## amorphous InGaZnO4 (cooled at 3 K/ps), In atom (bonded to 6 O; 3.43 Å from the defect) at an O vacancy (charge +2; the missing O was bonded to 1 In, 1 Ga and 2 Zn; nearest metals Zn at 2.1 Å, Zn at 2.2 Å, Ga at 2.2 Å, In at 2.3 Å and Ga at 2.9 Å)
r2SCAN meta-GGA results
remark: such values missed their lab check, which had only other elements; a learned potential made the glass
¹¹⁵In quadrupolar coupling constant C_Q: -152 MHz
η (EFG): 0.27

## non-crystalline In–Ga–Zn oxide with [In]:[Ga]:[Zn] = 4:1:1, In atom (bonded to 6 O; 2.83 Å from the defect) at an O vacancy holding two H (charge +2; as one H on metal and a hydroxyl; the missing O was bonded to 2 In, 1 Ga and 1 Zn; nearest metals In at 1.6 Å, Ga at 2.4 Å, In at 2.5 Å, Zn at 2.8 Å and In at 3.7 Å)
HSE06 on r2SCAN geometries results
remark: such values missed their lab check, which had only other elements; a learned potential made the glass
¹¹⁵In quadrupolar coupling constant C_Q: 188 MHz

## amorphous In2O3, In atom (bonded to 6 O; 3.68 Å from the defect) at interstitial H (charge -1; as H on metal; nearest metals In at 1.9 Å, In at 2.0 Å, In at 2.9 Å, In at 3.1 Å and In at 3.1 Å)
r2SCAN meta-GGA results
remark: such values missed their lab check, which had only other elements; a learned potential made the glass; usually not the lowest form at this charge
¹¹⁵In quadrupolar coupling constant C_Q: 206 MHz
η (EFG): 0.73

## non-crystalline In–Ga–Zn oxide with [In]:[Ga]:[Zn] = 5:1:6, In atom (bonded to 5 O and 1 H; to 5 O without the defect; 2.02 Å from the defect) at an O vacancy holding two H (charge 0; as two H on metals; the missing O was bonded to 3 In; nearest metals In at 2.0 Å, In at 2.4 Å, In at 2.5 Å, In at 2.6 Å and In at 3.1 Å)
HSE06 on r2SCAN geometries results
remark: such values missed their lab check, which had only other elements; a learned potential made the glass; includes a lasting rearrangement of the glass
¹¹⁵In quadrupolar coupling constant C_Q: -118 MHz